Formula & Symmetry & Theory & Result \\
\hline
orthorhombic GeNb$_5$ & Cmmm & LDA (VWN) & DOS within ~0.2 eV of E$_F$ 0.860 states/eV per atom \\
tetragonal TiW & P4/nmm & HSE12s & DOS within ~0.2 eV of E$_F$ 1.001 states/eV per atom; Fermi-surface average of v$_F$ 3.646 10⁵ m/s \\